First-principles data

Compound & Symmetry & Functional & Calculated band gap [eV] \\
\hline
W2Al2S7O & Imm2 & rev-vdW-DF2 & 0.00 \\